Simulation summary

r2SCAN gives MgCd2Hg2Se5 [I-4m2] (-0.8% biaxial strain in the (001) plane) a calculated energy gap of 0.48 eV.

HSE06+D3 gives Mg3SiS2F6 [P-3m1] a density ρ of 2.934 g cm⁻³, a ⟨dNN⟩ of 1.964 angstrom, a lattice constant a of 6.644 angstrom, a c-axis lattice parameter of 4.132 angstrom and an average Mg-site bond length (2 nearest neighbors) of 2.322 angstrom.

r²SCAN+D3(BJ) gives H2AlCl5 [P1] a cell volume per atom of 22.7 A^3/atom.

r2SCAN predicts that Sc8Pt4Cu2ZnCd [P2/m] (under biaxial strain of -2.4% in the (001) plane) has a maximum first-shell bond length around platinum of 3.353 angstrom and a strain perpendicular to the (001) plane of 2.558 %.